DFT results

At the GFN1-xTB (tight binding) level, Ga3AlP2NAs in Pm shows a Debye characteristic temperature from elastic data of 367.6 K.

According to r²SCAN, Mg2Cd2S3Se in Pmmm has a Debye characteristic temperature from elastic data of 373.7 K.

At the GGA-PBEsol level, Sr6Zn5Al in Cmmm shows a Debye characteristic temperature from elastic data of 230.3 K.

According to GGA-PBEsol, MgSiPAs in I212121 has a Debye characteristic temperature from elastic data of 372.6 K.

At the B3LYP level, CsRbAu2O2 in Immm shows a Debye characteristic temperature from elastic data of 131.5 K.

At the MACE-MPA-0 (machine-learned potential) level, Zn3Cd3SeSTe4 in Cm shows a Debye characteristic temperature from elastic data of 185.6 K.

According to GGA-PBEsol, Ta2Nb9 in C2/m has a Debye characteristic temperature from elastic data of 249.3 K.

At the GGA-PBEsol level, Li3BrI2 in Imm2 shows a Debye characteristic temperature from elastic data of 136.7 K.